* CoNi₄Zn₂Si₈ (space group C2/m): PBEsol with the coupling to phonons Sommerfeld constant γ 15.48 mJ/(mol K²)
* PdZnAs (space group F4̄3m): PBEsol with the coupling to phonons Sommerfeld constant γ 5.31 mJ/(mol K²)
* Ti5Sn2H8 (space group P4/mmm): PBEsol with the coupling to phonons Sommerfeld constant γ 26.37 mJ/(mol K²)